First-principles data

Within r²SCAN and r²SCAN+rVV10, Zn2P2Se6 (space group #12) is found to have an optical dielectric constant of 7.55, a lattice contribution to the static dielectric constant of 7.65, a refractive index (RI) of 2.75, a birefringence of 0.745, a R (below E_g) of 0.218 and an α_e of 37.6 Å³ per formula unit. Within r2SCAN, D024 TiPd3 (T = 600 K) is found to have a median phonon mean free path for heat conduction of 5.7 nm, a median velocity of the phonons responsible for heat conduction of 2.4 km/s and a median relaxation time τ of the heat carriers of 2.2 ps.